Computed values

When the (11-20) surface of Cu2SnBi [P-6m2] (8.5 Å film) is calculated with PBE+D3 (remark: doubtful), the mean density of states in a window of roughly ±0.2 eV centred on E_F is 0.365 states/eV per atom.
We ran GGA-PBEsol on the beta-SrSi₂(100) surface [I4₁/amd] (t_film = 8.8 Å) (remark: doubtful) and found that its mean density of states in a window of roughly ±0.2 eV centred on E_F is 0.422 states/eV per atom.
We ran r²SCAN on a (111) film of Au (ca. 7 Å thick, outermost gold exchanged for copper) and found that its mean density of states in a window of roughly ±0.2 eV centred on E_F is 0.327 states/eV per atom.
When the (010) surface of ZrTiSi2 [Pmc21] (5.1 Å film) is calculated with r²SCAN, the mean density of states in a window of roughly ±0.2 eV centred on E_F is 1.055 states/eV per atom.
When the Nb₂CN(100) surface [Imm2] (t_film = 4.5 Å) is calculated with GGA-PBEsol, the mean density of states in a window of roughly ±0.2 eV centred on E_F is 0.750 states/eV per atom.
When a sheet of HfSeTe [P3m1] (3 ML) is calculated with LDA, the mean density of states in a window of roughly ±0.2 eV centred on E_F is 0.212 states/eV per atom.
When a sheet of MoPI [P63mc] (1 layer) is calculated with r²SCAN, the mean density of states in a window of roughly ±0.2 eV centred on E_F is 1.122 states/eV per atom.
We ran GGA-PBE on a (001) film of LuS (roughly 11 angstroms thick) and found that its mean density of states in a window of roughly ±0.2 eV centred on E_F is 0.495 states/eV per atom.